{"compound": "ordered AlP0.5Sb0.5", "space_group": "I-42d", "system": "ε_[100] = -1.6%, uniaxial", "method": "PET-OMat-S (machine-learned potential)", "cell volume per atom [Å3/atom]": 24.9}